Computed values

We ran PBEsol ΔSCF on r2SCAN+rVV10 geometries on a surface O atom (bonded to 2 Hf, and to Si of the adsorbate; 0.1 Å above the adsorbate-free surface's top heavy atom) beside reacted SiH3Cl (split into SiH3 (on O) and Cl (on Hf)) on bare (-111) surface of monoclinic HfO2 (at a coverage of 0.76/nm²) (remark: its lab check passed, but had no case like this; other products may be lower) and found that its core-level O 1s binding energy (from the vacuum level of the adsorbate-free surface, calibrated to one measured line) is 536.58 eV and its core-level O 1s binding-energy shift (relative to the substrate's own line) is 0.93 eV.